DFT results

We ran LAK on r2SCAN geometries on a Ga atom (bonded to 5 O; 3.49 Å from the defect) at an O vacancy holding one H (charge -1; as H on metal; the missing O was bonded to 3 In; nearest metals In at 1.9 Å, In at 1.9 Å, In at 2.0 Å, Zn at 2.9 Å and Ga at 3.5 Å) in a-InGaZnO4 (cooling rate 3 K/ps) (remark: such values missed their lab check; a learned potential made the glass; metals trap two of the electrons, and in HSE06 such forms are almost never as stable as charge +1; includes a lasting rearrangement of the glass) and found that its NQCC C_Q for Ga-71 is -21.3 MHz.

We ran r2SCAN-D4//ωB97X-D3(BJ) on the gas-phase reaction CH3CH2SH + Si(OCH3)(OSiH3)3 → Si(OH)(OSiH3)3 + CH3CH2SCH3 (second reactant: a molecular model of a methoxy group; surface modeled: silica) (remark: not checked against measurements) and found that its enthalpy barrier at 298 K with respect to the free reactants on the singlet potential energy surface is 242.8 kJ/mol.

When the reaction O-H* + Hf(OtBu)4 → O-Hf(OtBu)3* + tBuOH (Hf(OtBu)4 = tetrakis(tert-butoxo)hafnium) at a full inhibitor layer of trimethoxy(propyl)silane (bound by Si(nPr)(OMe)3 + H* → SiC5H13O2* + CH4O; 2.8 per nm²), less one molecule per cell, on amorphous SiO2 with 4.1 OH per 100 Å² of surface (1.45 nm² cell, gas at 10 Pa) is calculated with transition-state theory on ωB97M-V//r2SCAN+rVV10 (remark: not checked against measurements; one patch of a glass that a learned potential made; the slab has a lower form; with estimated vibrations), the log10 k_r (reverse reaction, k_r in s⁻¹) at 250 °C is 9.2 and the log10 of the reactive sticking probability at 250 °C is -15.9.

We ran HSE06 (partly with r2SCAN force constants) + T-matrix and Boltzmann transport on Ni at an interstitial site (Ni(i)) in diamond-cubic germanium (neutral, 1e20 defects/cm³) (remark: the same calculation in r2SCAN missed its lab check; rough, as an atom is too loosely held to be harmonic) and found that its average inverse phonon lifetime due to defects at 0.5 THz is 0.014 ns⁻¹, its average inverse phonon lifetime due to defects at 1 THz is 0.31 ns⁻¹, its average inverse phonon lifetime due to defects at 1.5 THz is 12 ns⁻¹, its average inverse phonon lifetime due to defects at 2 THz is 39 ns⁻¹, its average inverse phonon lifetime due to defects at 3 THz is 65 ns⁻¹ and its average inverse phonon lifetime due to defects at 4 THz is 25 ns⁻¹.